First-principles data

| Compound | Symmetry | Case | Theory | Remark | Result |
|---|---|---|---|---|---|
| Sc<sub>2</sub>Te<sub>3</sub> | R-3 | - | DFT-LDA | doubtful: the gap is so narrow that the bands may be inverted | direction-averaged hole mass m<sub>h</sub> (harmonic mean) 0.168 m0 |
| TiAgSn | P6<sub>3</sub>/mmc | - | DFT (PBEsol) | - | bulk modulus K 115 GPa |
| AgNi5 | Pmmm | - | DFT (PBEsol) | - | ΔH<sub>f</sub> 0.14 eV/atom |
| TaNb<sub>5</sub>S<sub>6</sub> | P-31m | - | r2SCAN meta-GGA | without LO-TO splitting | maximum zone-center phonon frequency (no LO-TO splitting) 377 cm⁻¹ |
| Ag<sub>2</sub>SnGeBr<sub>6</sub> | R3 | - | PBEsol+D3(BJ) | - | electron band mass 1.07 m0 |
| LuLiO2 | P63/mmc | - | r2SCAN meta-GGA | without LO-TO splitting | maximum zone-center phonon frequency (no LO-TO splitting) 907 cm⁻¹ |
| SrZn<sub>2</sub>GaSi | I4mm | +1.6% [100] uniaxial strain | HSE06 hybrid DFT | - | density of electronic states g(E) within roughly 0.2 eV on either side of the Fermi level 0.206 states/eV per atom; strain energy 1.813 meV atom⁻¹; uniaxial stress (tension positive) 1.774 GPa |
| Ga<sub>2</sub>AlPAs<sub>2</sub> | Imm2 | - | RS-DDH | - | computed E<sub>gap</sub> 1.85 eV |
| ordered Sc<sub>0.5</sub>Al<sub>0.5</sub>N | P4/nmm | - | M08-HX | - | computed minimum direct band gap 3.980 eV |
| In<sub>4</sub>P<sub>3</sub>N | R3m | - | r2SCAN meta-GGA | - | ΔH<sub>f</sub> -0.17 eV/atom |
| Ga<sub>4</sub>Al<sub>3</sub>N<sub>4</sub>As<sub>3</sub> | R3m | - | DFT (PBEsol) | - | V/N 15.5 Å3/atom |
| Rb<sub>3</sub>BAs<sub>2</sub> | C2/c | at a pressure of 3 GPa | DFT (PBEsol) | without LO-TO splitting | maximum zone-center phonon frequency (no LO-TO splitting) 1016 cm⁻¹ |
| La3CaAu | Pm-3m | - | DFT (PBEsol) | without LO-TO splitting | maximum zone-center phonon frequency (no LO-TO splitting) 154 cm⁻¹ |
| SiRu<sub>2</sub>O<sub>6</sub> | P-31m | - | PBEsol+SOC | - | computed E<sub>gap</sub> 0.00 eV |
| Rh<sub>3</sub>Ga<sub>2</sub>Al | P4/mmm | - | r2SCAN meta-GGA | - | V/N 13.4 Å3/atom |
| ZrTiFeAl3 | R3m | - | rMS-RPBEl | - | V/N 16.2 Å3/atom |
| HfSnGe<sub>2</sub>O<sub>8</sub> | Cmmm | - | r2SCAN meta-GGA | - | crystallographic density D<sub>x</sub> 7.296 g/cc; average nearest-neighbor distance 1.925 Å; lattice constant a 6.473 Å; lattice parameter b 6.587 Å; lattice parameter c 6.090 Å; average nearest-neighbor distance at the 6-coordinate Sn site 2.053 Å |
| CsK<sub>3</sub>H<sub>3</sub>Br | Pmmm | - | r2SCAN meta-GGA | - | crystallographic density D<sub>x</sub> 2.348 g/cc; average nearest-neighbor distance 2.997 Å; lattice constant a 4.290 Å; lattice parameter b 6.312 Å; lattice parameter c 8.701 Å; average distance d<sub>avg</sub> from Cs to the 6 nearest atoms 3.142 Å |
| Hf<sub>2</sub>PtSe<sub>6</sub> | P-3m1 | - | rVV10 | doubtful: the gap is so narrow that the bands may be crossed or inverted | computed E<sub>gap</sub> 0.10 eV |
| GeS<sub>2</sub> | P3<sub>1</sub>21 | +1.5% (0001) biaxial strain | CHGNet 0.3.0 (machine-learned potential) | without LO-TO splitting | maximum zone-center phonon frequency (no LO-TO splitting) 325 cm⁻¹ |
| In<sub>5</sub>Ga<sub>2</sub>P<sub>7</sub> | R3m | - | PET-OMAD-S (machine-learned potential) | without LO-TO splitting | maximum zone-center phonon frequency (no LO-TO splitting) 353 cm⁻¹ |
| AlIn<sub>2</sub>Se<sub>2</sub>S<sub>2</sub> | C2/m | - | mBEEF | - | ΔH<sub>f</sub> -0.57 eV/atom |
| Li2PbGeTe3Se | Cm | - | MS2 | doubtful | direction-averaged hole mass m<sub>h</sub> (harmonic mean) 0.551 m0 |
| Ca<sub>2</sub>H<sub>3</sub>Cl | P-3m1 | - | r2SCAN meta-GGA | - | maximum phonon frequency at Γ (simulation cell) 1173 cm⁻¹ |